Calculated properties

- (10-10) face of beta-Si3N4 carrying 4.5 NH2 sites and 4.5 NH sites per nm², band of the scissor of NH2 bonded to Si (one mode per cell) at the reacting site after the step N-H* + SiMe3(NMe2) → N-SiMe3* + HNMe2, A_cell = 1.3 nm²: GGA-PBEsol (remark: not checked against measurements; the product may have lower forms) integrated IR absorption intensity per cell, polarised along the surface normal 5.6 km/mol
- AlN(10-10) with OH and H coadsorbed one per site on all first-layer Al and N atoms respectively, band of the Al-O stretch of O bonded to Al and Hf (mixed with the Hf-O stretch of O bonded to Al and Hf; one mode per cell) at the reacting site after the step O-H* + Hf(NMe2)4 → O-Hf(NMe2)3* + HNMe2, A_cell = 0.9 nm²: rev-vdW-DF2 (remark: not checked against measurements; the product may have lower forms) integrated IR absorption intensity per cell, polarised along the surface normal 180 km/mol
- α-cristobalite SiO2(101) surface with 4.9 single silanol groups per nm², band of the symmetric C-H stretch of CH3 bonded to Al (3 modes per cell) at the reacting site after the step O-SiMe3* + [AlMe2(OiPr)]2 → O-Al2Me3(OiPr)2* + SiMe4 (earlier: SiMe3(NMe2) binds at O-H and loses NMe2 as HNMe2), A_cell = 1.6 nm²: GGA-PBEsol (remark: not checked against measurements; the product may have lower forms) integrated IR absorption intensity per cell, polarised along the surface normal 7.6 km/mol
- clean Si(001)-(2×1) surface, band of the Ge-H stretch of GeH3 bonded to Si (the higher in wavenumber of 2 such; one mode per cell) at the reacting site after the step GeH4(g) → GeH3* + H* (at the two atoms of one dimer (bare Si and bare Sn)), A_cell = 2.4 nm²: r2SCAN+rVV10 (remark: not checked against measurements; the product may have lower forms) integrated IR absorption intensity per cell, polarised along the surface normal 32 km/mol